DFT results

La6ZnAl3 intermetallic [P2_1/m, monoclinic] / r2SCAN / second-order elastic constant C44: 11.6 GPa / second-order elastic constant C55: 13.9 GPa / second-order elastic constant C66: 26.9 GPa / second-order elastic constant C15: -10.0 GPa / second-order elastic constant C25: 3.7 GPa / second-order elastic constant C35: -3.0 GPa
ScNb2Ga4 intermetallic [I4/mmm, tetragonal] / r2SCAN / second-order elastic constant C11: 211 GPa / second-order elastic constant C12: 107 GPa / second-order elastic constant C13: 73.4 GPa / second-order elastic constant C33: 239 GPa / second-order elastic constant C44: 68.1 GPa / second-order elastic constant C66: 129 GPa